When Ba2AuBi (space group Fm-3m) is calculated with hybrid DFT (HSE06), the calculated minimum direct band gap is 1.16 eV.
We ran hybrid DFT (HSE06) on K3VO4 (potassium orthovanadate) (space group I-42m, No. 121) and found that its calculated minimum direct band gap is 5.54 eV.
When Ag2O4SiZn (space group Pc, No. 7) is calculated with hybrid DFT (HSE06), the calculated minimum direct band gap is 2.30 eV, the calculated band gap including spin-orbit coupling is 2.17 eV, the calculated density is 5.87 g/cm^3 and the energy above the convex hull of competing phases is 12 meV/atom.
We ran hybrid DFT (HSE06) on Cs2O14Te2U3 (space group P-1, No. 2) and found that its calculated minimum direct band gap is 4.05 eV.